Calculated properties

According to r²SCAN, NaDyO2 (C2/c) has a K_0 of 104 GPa.
At the r2SCAN, for the best-conducting or the mean polarisation level, CrAl6 (Cmcm) (wavelength: 633, thickness: 10) (remark: above a zero of ε1 at 0.98 eV that is too damped to count) shows a lowest plasmon energy (best-conducting or mean polarization) of 16.87 eV.
According to Boltzmann equation in PET-MAD, on a structure that the potential relaxed and DFT didn't, BaLuYO4 (Pnma) (temperature: 300) has a wave-like tunneling fraction of κ_L at 300 K from the Boltzmann transport equation with a machine learning potential of 8.08 %, a fractional four-phonon scattering rate Γ_4/Γ_tot of heat-carrying phonons at 300 K from the Boltzmann transport equation (BTE) using an ML interatomic potential of 4.0 %, a phonon mean-free-path at a normalised accumulated thermal conductivity of 0.5 at 300 K (Peierls–Boltzmann equation, ML interatomic potential) of 24.7 nm, a lattice thermal conductivity κ_a at 300 K (Boltzmann transport, ML potential) of 3.85 W/m·K, a bb component of the lattice thermal conductivity tensor at 300 K (BTE with MLIP force constants) of 8.83 W/m·K and a c-axis lattice thermal conductivity at 300 K from the Boltzmann transport equation with a machine-learned potential of 3.37 W/m·K.
At the an optimally tuned hybrid (PBE-based, with a spin-orbit correction) level, Y2GaN3 (C2/c, No. 15) shows a calculated smallest vertical gap minus fundamental gap at the optimally tuned hybrid level of 0.43 eV.
According to r2SCAN+rVV10, Ba3TaSb3O (Pnma) has an elastic shear modulus of 11 GPa and an E of 29 GPa.
At the r2SCAN+rVV10 level, cinnabar (mercury sulfide) shows an electron density-of-states effective mass of 0.59 m_0, a density of states effective mass of holes m_dh of 4.50 m_0, a smallest splitting between the lowest and next conduction bands near the conduction band minimum of 1.88 eV, an electron effective mass in the lightest direction of 0.36 m_0, an effective electron mass m_n* in the direction of largest mass of 0.70 m_0 and an energy separation between the CBM and the opposite-spin conduction band edge of 0.00 eV. Measurements on HgS (sphalerite, F-43m) find an electron mass of 0.045 m_e.
According to r²SCAN, CaAgZn (C2/m, No. 12) has an average volume per atom of 21.8 A^3/atom.
According to r²SCAN, the La3CoZn (010) surface (C2/m, No. 12) (spin polarisation off) has a surface formation energy of 0.79 J/m2.
At the r²SCAN level, V5B6 (Cmmm, No. 65) shows an elastic shear modulus of 249 GPa and an E of 582 GPa.
At the r2SCAN, of the electrons alone, at long wavelengths level, La3Ga5GeO14 (P3) shows a linear birefringence of 0.005 and an optical index n of 1.951.
According to HSE06, Si2BP (R3m, No. 160) has a smallest HSE06 direct gap between the first and second conduction bands near the band edge (up to 5 eV) of 0.35 eV.
At the r²SCAN level, Sc3MgRh2 (P4/mmm) shows an average volume per atom of 18.8 A^3/atom.
According to r2SCANh, HgGeN2 (Pna21, No. 33) has a ΔH_f of 0.29 eV per atom.
According to Boltzmann equation in the hybrid HSE06, CaB2C2 (I4/mcm, No. 140) has a fractional contribution of the wave-like channel to κ_ph at T = 300 K (BTE, HSE06 force constants) of 1.04 %, a lattice thermal conductivity anisotropy ratio κ_max/κ_min at 300 K (BTE, HSE06) of 3.33, a lattice thermal conductivity along the least conductive direction at 300 K (BTE, HSE06) of 14.17 W/m·K, a mean relative phonon linewidth at 300 K (BTE, HSE06) of 0.53 % and an average lattice thermal conductivity at 300 K (HSE06) of 36.1 W/m·K.
At the r²SCAN level, Mn3Fe (Pmmm, No. 47) shows an intermediate principal plasma energy normalized to the largest of 0.92, a solar absorptance of a flat surface of 42 %, a daylight transmittance at a film thickness of 10 nm of 21 %, a negative of the ratio of the real to the imaginary part of the permittivity at 633 nm of 0.00, a spectral reflectance at 633 nm of 55 % and a reflectance difference between polarizations at 633 nm of 3 points.
At the r2SCAN+rVV10 level, IrP3O9 (P-1, No. 2) shows an elastic shear modulus of 31 GPa and an E of 67 GPa.
At the r²SCAN level, Ba6IrO2 (C2/c, No. 15) shows an average volume per atom of 44.3 A^3/atom.
According to HSE06, ordered Sn0.25Ge0.5Si0.25 (I-42d, No. 122) has a calculated band-gap energy of 0.97 eV.
According to r2SCAN+rVV10, the LiCaBi (101) surface (Pnma, No. 62) has a surface formation energy of 0.81 J/m2.
According to HSE06, Ba2MgO3 (C2/c, No. 15) has a calculated smallest direct band-gap energy E_g,dir of 5.10 eV, a crystallographic density D_x of 5.44 g/cc and an energy above the convex hull of competing phases of 30 meV atom⁻¹.
According to r²SCAN, PbZrO4 (P21212, No. 18) has a ΔH_f of -2.32 eV per atom.
At the TASK level, ordered Ge0.5Si0.5O2 (P3121, No. 152) shows a calculated E_g,dir^TASK − E_g,fund^TASK of 0.09 eV.
According to r²SCAN, the Lu5In3 (10-11) surface (P63/mcm, No. 193) has a workfunction of 3.43 eV.
According to r2SCAN+U+rVV10, CaMo2O4 (Fd-3m, No. 227) has a ΔH_f of -2.36 eV per atom.
At the DD-r2SCANH with spin-orbit coupling level, K2Ba2O3 (R-3m, No. 166) shows a calculated band-gap energy of 4.78 eV.
At the r²SCAN level, chalcopyrite AgAlS2 (I-42d) shows a calculated Kane energy E_P of the lowest direct interband transition of 1.85 eV.
According to r²SCAN, SrMg4Ge3 (P4/mmm, No. 123) has a calculated band-gap energy of 0.00 eV.
According to r2SCAN+rVV10, full-Heusler Sr2AuBi has an elastic shear modulus of 24 GPa and an E of 59 GPa.
At the r²SCAN level, Ti4O3N (Pm-3m) shows a ΔH_f of -2.40 eV per atom.
According to r²SCAN, Pr6IrO12 (R-3, No. 148) (remark: 4f moments left out; the magnetic order is undecided) has a largest site-resolved magnetic moment of 1.24 Bohr magnetons and a μ_0M of 0.12 T.
At the r²SCAN level, Sc5AsS4 (Immm, No. 71) shows a ρ(300 K) for 8 nm × 8 nm wire (r2SCAN, SOC-corrected where applicable) of 40.7 μΩ·cm, a Drude momentum relaxation time of electrons at 300 K in r2SCAN, with any spin-orbit coupling correction included of 5.2 fs, a phonon-limited resistivity at 77 K from the Ziman formula (r2SCAN, including any spin-orbit correction) of 4.82 μΩ·cm, a Drude plasma frequency from r2SCAN, SOC-corrected where applicable of 5.43 eV, a phonon-limited TCR at 300 K (r2SCAN, including any SOC correction) of 0.365 % per K and a ρ_max/ρ_min over crystal directions of 1.08.
At the r²SCAN level, CaNiIn3 (Pnma, No. 62) shows a minimum over directions of the phonon-limited resistivity ρ at 300 K (r2SCAN, with SOC correction if any) of 13.84 μΩ·cm.